Calculated properties

## the reaction Mo(NH3)P(PF3)* → Mo(NH3)(PF3)* + P* on Mo/N-terminated β-Mo2N(001)
rev-vdW-DF2 results
remark: this method puts whole depositions too far uphill
ΔE of reaction with adsorbates at infinite separation: 0.49 eV

## the reaction Hf(cyclo[CCHCHCHCH])Cp(NH)Cl* → Hf(cyclo[CCHCHCHCH])CpCl* + NH* on Hf/N-terminated HfN(100)
r²SCAN+rVV10//rev-vdW-DF2 results
remark: this method puts whole depositions too far uphill
ΔE of reaction with adsorbates at infinite separation: 1.03 eV